Compound & Symmetry & Functional & Average electron effective mass [mₑ] \\
\hline
Fe2Nb2O7 & C2/m & r2SCAN+U & 2.30 \\